Computed values

surface reaction Ti(CH3)Cl3* + AlI2* → Ti(CH3)Cl2* + AlClI2* on the Al-terminated γ-TiAl(110) surface by r2SCAN+rVV10//rev-vdW-DF2 (remark: the same calculation in rev-vdW-DF2 missed its lab check; the energy of spin polarization is rev-vdW-DF2's; the slab's lower magnetic state isn't used) => activation barrier from the separately adsorbed reactants 0.50 eV
electron-impact polar dissociation of LaO gas to O⁻ + La⁺ by ωB97M-V//ωB97X-D3(BJ) (remark: not checked against measurements; unsure, as CCSD(T) disagrees; an atom's spin-orbit lowering may be too small) => thermochemical threshold energy at 0 K 11.75 eV
trimethylsilylated α-cristobalite SiO2(101) with 2.4 OSiMe3 and 2.4 OH per nm², etch step (*O)Si(CH3)3 + FNO(g) → (*O)SiF(CH3)2 + CH3(NO)(g) (FNO replacing CH3), surface area of 1.63 nm² per cell by transition-state theory on ωB97M-V//r2SCAN+rVV10 with a CCSD(T) cluster correction (remark: r2SCAN+rVV10 missed its lab check on barriers; a lower path may exist) => log10 of the rate of crossing the barrier in s⁻¹ (from the gas at 1 Torr, per free site, 25 °C) -22.9, log10 of the rate of crossing the barrier in s⁻¹ (from the gas at 1 Torr, per free site, 250 °C) -12.9, log10 of the rate of crossing the barrier in s⁻¹ (from the gas at 1 Torr, per free site, 600 °C) -7.4, log10 of the rate constant of crossing the barrier in s⁻¹ (from the adsorbed state, 25 °C) -14.5
MoOBr2* → MoOBr* + Br* on the Si-terminated tetragonal MoSi2(112) surface by harmonic transition-state theory on rev-vdW-DF2 (remark: this method missed its lab check on barriers; no saddle, as the path falls straight to the products) => log10 of the forward rate constant in s⁻¹ (200 °C) 13.0, log10 of the forward rate constant in s⁻¹ (300 °C) 12.9, log10 of the forward rate constant in s⁻¹ (400 °C) 12.9, log10 of the backward rate constant in s⁻¹ (300 °C, per site at unit coverages) 7.3